Calculated properties

We ran r²SCAN on tetragonal Be8BC3H [P4mm, no. 99] and found that its enthalpy of formation is -0.11 eV/atom.